Simulation summary

MgCd3SSe3 in Pm | DFT-HSE06 (remark: doubtful: it includes the strain energy of another functional's geometry) | ΔHf -0.9 eV per atom
BaFeTeO6 in P312, neutral vacant oxygen site, 27-atom cell | PBEsol+DMFT | largest screened d-shell local moment in the paramagnetic phase 4.674 Bohr magnetons | instantaneous d-shell moment (maximum over sites) 4.703 Bohr magnetons
Rb2PtAs2 (rubidium platinum arsenide) in Cmcm, (1 0 0) surface plane, 6.6 Å film | HLE16 | calculated electronic band gap 1.1 eV
TiCrIr6 in P-6m2 | v2-sregTM | electronic DOS in a window of about ±0.4 eV centered on the Fermi energy 0.606 states/eV per atom
InGa3AsSb3(0 1 0) slab in Cm, 8.3 Å film | DFT-PBEsol | WF 4.4 eV
Ba2CaFeO6 (barium calcium iron oxide) in Fm-3m, (1 1 0) surface plane, 8.7 Å film | HSE12s | largest local magnetic moment (spin contribution) 3.123 Bohr magnetons
NiTaO4 (nickel tantalum oxide) in I41md, neutral vacant oxygen site (next to 2 Ni and 1 Ta), 36-atom cell | HISS | calculated largest energy gap near the Fermi level 0.621 eV | net magnetic moment of the simulation cell (spin only) 8 Bohr magnetons | largest local magnetic moment (spin contribution) 1.640 Bohr magnetons
Sr2CaAu intermetallic in Pnma, (1 1 0) surface plane, 9.4 Å film | DFT-PBEsol | WF 2.7 eV